First-principles data

Ni2MnGa (space group I4/mmm), (100) surface, 3.7 Å film by LDA -> E_vac − EF 4.60 eV
AsSeCl, point defect As_{Se} (q = 0) in a sheet, 36-atom simulation cell by TASK -> E_vac − EF 5.94 eV
(010) ScZr₄In surface (space group Cmmm, No. 65), slab thickness = 7.1 Å by mBEEF -> E_vac − EF 3.74 eV
(100) InAu₇Ge₂ surface (space group I4/mmm, No. 139), slab thickness = 8.7 Å by r²SCAN (remark: doubtful: the cells may differ in a second way, such as a distortion that only some of them made, so their differences needn't come from the stated change) -> E_vac − EF 4.60 eV
Pd6Zn2B (space group Fm-3m), (111) surface, 18.3 Å film by BEEF-vdW -> E_vac − EF 4.96 eV
(110) LaZnAl surface (space group C2/m, No. 12), slab thickness = 3.9 Å by GGA-PBEsol -> E_vac − EF 3.36 eV
(100) NbCuAl surface (space group I4mm, No. 107), slab thickness = 7.2 Å by GGA-PBEsol -> E_vac − EF 4.05 eV
(001) HfTiGe surface (space group I4/mmm, No. 139), slab thickness = 14.7 Å by optPBE-vdW -> E_vac − EF 3.56 eV
(010) Ca₃Ni₂Sn₄ surface (space group C2/m, No. 12), slab thickness = 4.6 Å by BEEF-vdW -> E_vac − EF 3.80 eV
(100) LaPd₂SbP surface (space group P4/nmm, No. 129), slab thickness = 6.7 Å by HSE -> E_vac − EF 4.08 eV
(100) ScRu₄Sn₃ surface (space group I4/mmm, No. 139), slab thickness = 4.5 Å by HSE -> E_vac − EF 4.57 eV
RuIr4Co3 (space group P4/mmm), (110) surface, 3.7 Å film by N12 (remark: doubtful) -> E_vac − EF 4.84 eV
(10-10) Zr₆CO₂ surface (space group P-31m, No. 162), slab thickness = 9.7 Å by HSE -> E_vac − EF 3.02 eV
Sr3InO (space group P63/mmc), (10-10) surface, 12.6 Å film by mBEEF -> E_vac − EF 3.31 eV
CoPtSe₄ (space group P2/m, No. 10), sheet, 1-layer by optPBE-vdW -> E_vac − EF 5.69 eV
Sc3Pt2Ga3 (space group P-62m), (10-10) surface, 6.1 Å film by optB88-vdW -> E_vac − EF 3.79 eV